DFT results

harmonic transition-state theory on RPBE//rev-vdW-DF2 gives SiH4* + F* → SiH3* + HF* on Mo(110) (7.1 F/nm² precoverage) (supercell area of 1.12 nm²) (remark: the layer rearranges into a higher form than its reference, and a lower one may exist; an adsorbed state may be short-lived; only an estimate, as no saddle converged) a log10 of the backward rate constant in site⁻¹ s⁻¹ at 300 °C and unit coverages of 9.4.